DFT results

* clean α-Al2O3(0001) surface, Mo atom (bonded to 6 F, and to O of the surface) of intact adsorbed MoF6, adsorbed at a surface density of 0.73 × 10¹⁴ per cm²: r2SCAN+rVV10 (remark: partly dissociated, with a bond stretched by over 18%; at best metastable, as a reacted form is lower; a bond of the surface opens) length of the shortest molybdenum–fluorine bond 1.82 Å, distance from Mo to its farthest bonded F neighbor 2.28 Å, Mo–O(surf) bond length 1.84 Å, perpendicular height above the outermost heavy atom of the adsorbate-free substrate 2.5 Å